Sc6Sn2O (space group Fm-3m), neutral Sn vacancy, 36-atom cell
functional: DFT (r2SCAN)
N(E) within ~0.4 eV of E$_F$: 1.111 states/eV per atom